DFT results

formula  symmetry  system  method  remark  work function [eV]
Ru₂IrO₆  P3̄m1  (101̄1)-oriented surface, 11.2 Å thick film  r²SCAN  -  6.03
RuPt₅  P4/mmm  (110)-oriented surface, 5.8 Å thick film  GGA-PBEsol  -  5.61
ZrPdNiSn  F4̄3m  (110)-oriented surface, 4.5 Å thick film  HSE06  -  4.07
Ir₂PdSi₂  P4/mbm  (100)-oriented surface, 7.0 Å thick film  HSE06  -  4.98
iron tetraboride  P6₃/mmc  (101̄0)-oriented surface, 9.9 Å thick film  BEEF-vdW  doubtful  5.43
HfNi₄P₂  P4₂/mnm  (001)-oriented surface, 7.1 Å thick film  r²SCAN+rVV10  -  4.68
Zr₄TiZn  P4/mmm  (110)-oriented surface, 4.4 Å thick film  SG4  -  3.82
BaFe₂Si₂  I4/mmm  (101)-oriented surface, 7.6 Å thick film  HISS  -  3.37
Sc₃Cu  Pnma  (010)-oriented surface, 8.7 Å thick film  HSE06  doubtful  3.39
VWPd₄  P4/mmm  (110)-oriented surface, 7.7 Å thick film  r²SCAN+rVV10  -  4.66
Sr₄ZnIn  -  slab model of the (110) surface, approx. thickness 8 Å, Ga instead of the outermost In  optB88-vdW  -  2.88
MgLaCu₂Al  I4̄m2  (100)-oriented surface, 8.3 Å thick film  LDA  -  3.63